Calculated properties

crystal; system; functional; remark; result
bare Al(111); "Ge atom (in GeH3; bonded to 3 H, and to Al of the surface) of the adsorbed product of the step GeH4 → GeH3* + H*, coverage 0.91 per nm²"; r2SCAN ΔSCF on r2SCAN+rVV10 geometries; "its lab check passed, but had no case like this; a 3p hole stands in for the 3d one; the product may have lower forms"; Ge 3d5/2 binding energy (referenced to the Fermi level, calibrated to one measured line) 29.13 eV
adsorbate-free Ge(100) with buckled Ge-Ge dimers in a p(2×2) arrangement; "surface Ge atom (bonded to 3 Ge, and to Al of the adsorbate; 0.3 Å below the adsorbate-free surface's top heavy atom; one of 2 alike) beside the adsorbed product of the step AlMe2* → AlMe* + Me* (earlier: AlMe3 monomer dissociates at its bond to Me), surface coverage 0.78 nm⁻²"; HSE06 ΔSCF on r2SCAN+rVV10 geometries; "its lab check passed, but had no case like this; a 3p hole stands in for the 3d one; the product may have lower forms"; "Ge 3d5/2 core-level binding energy (CLBE, from the surface's pre-adsorption vacuum level, aligned to one measured peak) 33.51 eV; Ge 3d5/2 chemical shift referenced to the substrate's own Ge 3d5/2 line -0.31 eV"